DFT results

Formula, Space group, System, Theory, Theoretical lowest direct bandgap [eV]
Ga2Si2O7, "Fd-3m, cubic", on the lattice of In2Si2O7, DFT-LDA, 1.469